## FeBaN2 (C2/c)
r2SCAN results
modulus of rigidity: 25.9 GPa
Young's modulus E: 68.9 GPa
Poisson's ratio ν: 0.33
density: 5.62 g/cm³
bulk modulus (K): 67.6 GPa
elastic anisotropy index Aᵁ: 2.4

## CrYTlCl6 (C2)
HSE06 results
calculated minimum direct energy gap: 3.30 eV
calculated Eg (with SOC): 3.28 eV

## Zn2VTi3 (P4/mmm)
r2SCAN results
formation enthalpy: -0.18 eV per atom

## In3PtSr3Ge2 (P-62m)
r2SCAN results
density of states at the Fermi level with spin-orbit coupling: 0.35 per eV per atom

## IrMgAgCl6 (P-31c)
r2SCAN results
calculated band-gap energy: 2.19 eV

## Tl3NaRb2Br6 (C2/m)
r2SCAN+rVV10 results
mean atoms-in-molecules (AIM) basin volume for Rb: 28.4 Å3
mean atoms-in-molecules (AIM) basin volume for Na: 10.4 Å3
mean atoms-in-molecules (AIM) basin volume for Tl: 33.8 Å3
mean atoms-in-molecules (AIM) basin volume for Br: 42.8 Å3

## Sn4PTe2Se (P2/m)
r2SCAN+rVV10 results
ε1 at 633 nm: -14
optical dielectric constant (imaginary part, 633 nm): 53

## MgY2LaN (P4/mmm)
r2SCAN results
nearest-neighbour bond length d(Y–N): 2.44 angstrom
nearest-neighbour bond length d(La–N): 2.59 angstrom
nearest-neighbour bond length d(La–Mg): 3.46 angstrom

## Sc2RhAs2 (P63/mmc)
r2SCAN results
L* (CIELAB colour): 72
CIE a*: 1
b* (CIELAB color): -5
metric chroma C*ab: 5

## V6AlAs (Pm-3)
r2SCAN results
incompressibility: 186 GPa

## FeBaF5 (C2/c)
r2SCAN+U results
mean atomic spin moment of iron including its induced spin density: 5 μB

## SrCaAu4Zn2 (R-3m)
r2SCAN results
absorption cross section per particle volume (C_abs/V) for a small sphere immersed in water, 400 to 700 nm: 27 μm²/μm³
absorption cross section per particle volume (C_abs/V) for a small sphere immersed in water, 700 to 1350 nm: 4.5 μm²/μm³